DFT results

Compound  Symmetry  System  Method  Result
Mo2CSi  P-6m2, No. 187  neutral silicon vacancy defect (Vac_Si), 36 atoms/cell  TASK  N(E) within ~0.4 eV of E_F 0.503 states/eV per atom
beta-Mn-type Mo3Al2C  -  substitutional phosphorus impurity at the carbon site (P_C), substitution level 1/4  HISS  N(E) within ~0.4 eV of E_F 0.479 states/eV per atom
PtV2Te6  -  Cl substituting for Te (next to 1 Pt and 2 V) in a sheet, 1 in 18  DFT-r2SCAN  N(E) within ~0.4 eV of E_F 0.409 states/eV per atom; spin polarization ratio near the Fermi energy 46.25 %; M_tot per cell 8.804 μ_B; maximum atom-resolved spin moment 1.937 μ_B
Sc6Te2Se  C2/m, No. 12  neutral selenium interstitial (Se_i), 27 atoms/cell  DFT-PBEsol  N(E) within ~0.4 eV of E_F 0.793 states/eV per atom
Mg3Sc4Se8  C2/m, No. 12  -  DFT (LDA)  N(E) within ~0.4 eV of E_F 0.330 states/eV per atom
rhombohedral barium bismuthate  R-3, No. 148  substitutional zirconium impurity at the barium site (Zr_Ba), substitution level 1/8  DFT-PBEsol  N(E) within ~0.4 eV of E_F 0.146 states/eV per atom
Cu4Al  P213  Pb substituting for Al, 25% Pb  r²SCAN+SOC  N(E) within ~0.4 eV of E_F 0.223 states/eV per atom
La3Au3AlGa5  Cm, No. 8  -  DFT-r2SCAN  N(E) within ~0.4 eV of E_F 0.440 states/eV per atom; LaAuGa2–LaAuAl2 mixing energy (R-3m endmembers as reference) 0.055 meV/atom